Calculated properties

Within LDA, CuAu-ordered AlGaAs2 (P-4m2, tetragonal) (+1% (001) biaxial strain) is found to have a V/N of 22.5 A^3/atom.